First-principles data

Calculations on ZnLiNaSiTe<sub>4</sub> in No. 82 with hybrid DFT (HSE06) yield a calculated least direct gap of 2.88 eV, a calculated band gap with spin-orbit coupling of 2.24 eV, a density of 4.22 g/cm³ and an energy above competing phases of 12 meV/atom.